Computed values

With HSE06 hybrid DFT, we obtain for the H-C pair (H(i)–C(B)) in h-BN (at the measured lattice, charge +1, spin 1/2, about C3v symmetry, nucleus: B with 3 N at 1.43 to 1.47 Å, 2.9 Å from the atom with the most spin, mean of 6 alike) (remark: this charge is never the stable one) a ¹¹B quadrupolar coupling constant C_Q of 3.56 MHz, a quadrupole asymmetry parameter of 0.25, a N↑ − N↓ in the atom's Voronoi cell of -0.001 electrons, a s contribution to the site's PAW-sphere spin magnetisation of -0.001 electrons and a N_p↑ − N_p↓ in the atom's PAW sphere of -0.005 electrons.